First-principles data

Task: estimate the RPBE//rev-vdW-DF2 result for HCOOH* dissociation into COOH* + H* on the Ru(0001) surface at an acac coverage of 2.5 nm⁻² (1.59 nm² cell, acac: acetylacetonate) (remark: the saddle is mainly another motion than the bond's breaking; the reactant is unbound in this method, so this means little; the top lies below the separated reactants or products).
Answer: activation energy (E_a) relative to the adsorbed reactant state -0.04 eV